Computed values

bare Mo(110) vs. hydroxylated monoclinic ZrO₂(1̄11) (4.5 bridging OH nm⁻²), initial uptake of MoO2Cl2 after the inhibitor acetylacetone (enol) (100 Pa; a full layer wherever it stays), 10 Pa precursor partial pressure by transition-state theory on optB88-vdW//r2SCAN+rVV10 (no better than guessing on published processes) (remark: r2SCAN+rVV10 missed its lab check on sticking probabilities; first steps on ideal surfaces, not a film's selectivity; the limits are for a further step that takes 1 s or no time; this approach missed its lab check on selectivity; uptake on Mo(110) is rough; uptake on ZrO2 may be too low) => lower bound on log10(r_uptake on Mo(110) / r_uptake on ZrO₂) at 550 °C -0.8, maximum log10 ratio of uptake rates, Mo(110) over ZrO₂, at 550 °C (upper bound) 2.4